DFT results

1. hexagonal HfFeAs (P-62m, hexagonal), using the NbFeAs cell parameters: r2SCAN meta-GGA (remark: doubtful: it relaxed to a cell whose proportions differ from the given one's by over 8%) elastic stiffness constant C33 299.2 GPa, elastic stiffness constant C44 129.1 GPa, isotropic Poisson ratio (VRH) 0.339, polycrystalline longitudinal elastic wave velocity v_l 5.003 km s⁻¹, shear sound speed (polycrystalline) 2.471 km s⁻¹, elastic-constant Debye temperature T_D 338.3 K
2. tetragonal BaLaMn2S5 (P4/mmm, tetragonal), +1.5% equibiaxial strain in (001), other strain components zero: GGA-PBEsol average in-plane normal stress (+ tensile, − compressive) 2.460 GPa
3. rhombohedral Ni2AuAl4 (R-3m, rhombohedral): EAM (force field) V/N 17.6 Å3/atom
4. tetragonal IrRh6Cd (P4/mmm, tetragonal): r2SCAN meta-GGA density ρ 13.30 g cm⁻³, average nearest-neighbor distance 2.681 Å, unit cell dimension a 3.848 Å, c-axis lattice parameter 7.771 Å, average nearest-neighbor distance at the 12-coordinate Cd site 2.776 Å